Simulation summary

We ran MACE-MPA-0 (machine-learned potential) on MnRu3V2 in P4/mmm, no. 123 (remark: not the ground state; without LO-TO splitting) and found that its highest phonon wavenumber at q = 0 (without LO–TO splitting) is 258 1/cm. When CoMo4Nb5 in P4/mmm, no. 123 is calculated with PET-OMat-S (machine-learned potential) (remark: without LO-TO splitting), the highest phonon wavenumber at q = 0 (without LO–TO splitting) is 249 1/cm. When Y3Pt2AuZn3 in P-62m is calculated with MACE-MPA-0 (machine-learned potential) (remark: without LO-TO splitting), the highest phonon wavenumber at q = 0 (without LO–TO splitting) is 154 1/cm. We ran GGA-PBEsol on InRh5Sc4 in P4/mmm, no. 123 (remark: without LO-TO splitting) and found that its highest phonon wavenumber at q = 0 (without LO–TO splitting) is 336 1/cm.